Simulation summary

When Hg2SiTe4 (I-42m) is calculated with MACE-MPA-0 (machine-learned potential), the volume is 36 Å³/atom.

We ran HISS on Y2OsNiGe4 (Amm2) and found that its volume is 18 Å³/atom.

When WTiIr2O8 (Cmm2) ((100) biaxial strain, ε = +1%) is calculated with r²SCAN, the volume is 11 Å³/atom.

When HfCrRuAl (F-43m) (spins parallel) is calculated with SCAN+rVV10, the volume is 15 Å³/atom.